Pd3Si2 (space group R-3m), +1.2% biaxial strain in the (0001) plane by TM → computed band gap 0.00 eV
LiNaSe3Zr (space group #12), -0.8% biaxial strain in the (001) plane by HSE06 hybrid DFT → computed minimum direct band gap 2.088 eV, elastic strain energy 0.861 meV atom⁻¹, half-trace of the in-plane stress tensor (compression negative) -0.779 GPa
Ni2AuIn3 (space group Cmmm) by MACE-MPA-0 (machine-learned potential) (remark: without LO-TO splitting) → highest-frequency Γ mode without LO–TO splitting 197 1/cm
AuHK2 (space group #166) by DFT (PBEsol) → softest optical mode frequency at q = 0 (negative if unstable) 77.48 1/cm, relative permittivity ε_r (electronic contribution, averaged over directions) 4.294, mean long-wavelength refractive index 2.072
Ge4P4Ru (space group #1) by DFT-LDA (remark: doubtful) → conduction-band effective mass 0.25 m0
LaRu2Zn3 (space group #191) by DFT (PBEsol) → enthalpy of formation -0.15 eV/atom
BeP4SiSnZn (space group #82), on the lattice of BeCdSnSiP4 by HISS → computed minimum direct band gap 2.418 eV
AuCdCsTe2 (space group #67) by MACE-MPA-0 (machine-learned potential) → enthalpy of formation -0.63 eV/atom
α-B (space group R-3m), -2.4% biaxial strain in the (0001) plane by DFT (PBEsol) → softest optical mode frequency at q = 0 (negative if unstable) 488.7 1/cm
SiW2 (space group #140) by r2SCAN meta-GGA → ρ 15.20 g cm⁻³, mean nearest-neighbour (NN) spacing 2.514 Å, a-axis length 5.945 Å, c-axis lattice parameter 4.892 Å, mean bond length between the W site and its 15 nearest neighbours 2.911 Å
hexagonal divanadium nitride by r2SCAN meta-GGA → atomic volume 10.3 A^3/atom
HOScSe (space group #11) by MACE-MPA-0+D3(BJ) (machine-learned potential) (remark: without LO-TO splitting) → highest-frequency Γ mode without LO–TO splitting 3274 1/cm